Simulation summary

At the DFT (PBEsol) level, BiSbSTe2 (space group Pm) (+2.25% biaxial strain in the (001) plane, other dimensions held) shows a mean distance to the nearest neighbour of 2.829 Å, a shortest distance from Sb to its first shell of neighbours of 2.568 Å and a longest distance from Sb to its first shell of neighbours of 2.771 Å. At the DFT (PBEsol) level, AsBaPPd2 (space group #99) ([001]–[100] shear strain: +3%) shows a mean distance to the nearest neighbour of 2.618 Å, a shortest distance from Ba to its first shell of neighbours of 3.332 Å and a longest distance from Ba to its first shell of neighbours of 3.676 Å. According to DFT (PBEsol), pyrochlore bismuth pyrostannate (space group #227) (under biaxial strain of +4.5% in the (001) plane, other dimensions fixed) has a mean distance to the nearest neighbour of 2.192 Å, a shortest distance from Sn to its first shell of neighbours of 2.118 Å and a longest distance from Sn to its first shell of neighbours of 2.146 Å. At the DFT (PBE) level, Al2LaO6Y (space group #155) ([1-100]–[0001] shear strain: +3.6%) shows a mean distance to the nearest neighbour of 1.999 Å, a shortest distance from La to its first shell of neighbours of 2.408 Å and a longest distance from La to its first shell of neighbours of 2.486 Å. According to PBE+D3(BJ), In8S2Se3Te3 (space group #156) ([11-20]–[0001] shear strain: +2.4%) has a mean distance to the nearest neighbour of 2.701 Å, a shortest distance from Se to its first shell of neighbours of 2.675 Å and a longest distance from Se to its first shell of neighbours of 2.680 Å. At the DFT (PBEsol) level, a free-standing 2D crystal of BaSb2Te4 (in the PbSb2Te4 lattice) shows a mean distance to the nearest neighbour of 3.097 Å, a height between the outermost atoms of 11.79 Å and a mean distance from the Ba site to its 6 nearest neighbours of 3.385 Å. According to r2SCAN meta-GGA, AuIn4 (space group #68) ([001]–[010] shear strain: +4.5%) has a mean distance to the nearest neighbour of 2.859 Å, a shortest distance from Au to its first shell of neighbours of 2.858 Å and a longest distance from Au to its first shell of neighbours of 2.865 Å. According to DFT (PBEsol), a sheet of TiSnSe4 (+3.2% biaxial strain in its plane) has a mean distance to the nearest neighbour of 2.605 Å, a height between the outermost atoms of 3.045 Å, a shortest distance from Sn to its first shell of neighbours of 2.710 Å and a longest distance from Sn to its first shell of neighbours of 2.778 Å.